The reaction N-H* + Ru(tmm)(CO)3 → N-Ru(CO)3(tmm·H)* (Ru(tmm)(CO)3 = tricarbonyl(trimethylenemethane)ruthenium) at a full inhibitor layer of 1,2,4-triazole (bound by triazole + NH2* → C2H2N3* + NH3; 3.4 per nm²), less one molecule per cell, on amorphous Si3N4 with surface densities of 4.3 NH2 and 4.3 NH per nm² (A = 1.16 nm² per cell) was studied in r2SCAN+rVV10 (remark: one patch of a glass that a learned potential made; the slab has a lower form), where its Bader charge of the reacting N atom at the transition state equals -1.60 e, its Bader charge of the reacting H atom at the transition state equals 0.37 e, its Bader charge of the reacting Ru atom at the transition state equals 0.98 e and its Bader charge of the reacting C atom at the transition state equals -0.17 e.